Computed values

Formula & Space group & Method & Result & observed \\
\hline
chalcopyrite GaCuTe2 & - & HSE & theoretical min. direct gap 1.39 eV; theoretical band gap including spin-orbit coupling 1.14 eV; theoretical minimum vertical band gap in the presence of SOC 1.14 eV & band gap = 1.23 eV (chalcopyrite), band gap = 1.18 eV (chalcopyrite) \\
SnCs2H4F10 & P2_1/c, No. 14 & r²SCAN & per-atom electron population of the occupied H(1s) states 0.3; band center ε_1s − E_VBM of occupied H states -4.64 eV; per-atom electron population of the occupied F(2p) states 5.6; band center ε_2p − E_VBM of occupied F states -1.11 eV & - \\
CuMn2Ge2 & Pmma, No. 51 & r²SCAN & incompressibility 96 GPa & - \\
Tl18MgNa14K6 & Pm-3, No. 200 & r²SCAN shifted to the HSE06 gap & direct contribution to the absorption coefficient at 589 nm 90 per μm; ideal solar cell efficiency η (thickness L = 0.5 μm, direct absorption) 2.3 % & - \\
NaZn4P3 & R-3m & r²SCAN & average net Bader charge per Na atom 0.85 e; average net Bader charge per Zn atom 0.65 e; average net Bader charge per P atom -1.15 e & - \\
Ni3Cs2Te4 & Fmmm, No. 69 & r²SCAN+rVV10 shifted to the HSE06 gap & a-axis refractive index at 589 nm 3.51; nb(589 nm) 3.62; RI at 589 nm (along c) 3.90 & - \\
CrMo2W & P4/mmm, No. 123 & r²SCAN & μ_W 0.16 μB; μ_Mo -0.33 μB; μ_Cr 0.84 μB & - \\
Y6P5F & C2/m, No. 12 & r²SCAN & L* (CIELAB colour) 61; CIELAB a* (+ red, − green) -6; CIELAB yellow-blue coordinate b* -3; C*ab 6 & - \\